| compound | space group | method | cell volume per atom [Å^3/atom] |
|---|---|---|---|
| triclinic Sn₂GeSiO₈ | #2 | SevenNet-l3i5+D3(BJ) (machine-learned potential) | 10 |